Calculated properties

Within r2SCAN meta-GGA, In on Ga's site at the Ga core of the 90° Shockley partial in GaP in F-43m (Burgers vector 1/6⟨112⟩, line along ⟨110⟩, glide plane (111), core structure: glide set, with the double-period reconstruction, one defect per 15.4 Å of line) is found to have an In nearest-neighbour distance at the dislocation core (q = 0) of 2.53 angstrom, a Löwdin atomic charge of In at the dislocation core (defect charge state 0) of 0.34 e, a lowest-energy site to core center distance (q = 0) of 2.5 angstrom and an excess Voronoi volume, in the undecorated dislocation core, of the lowest-energy site for defect charge 0 of 7.1 %.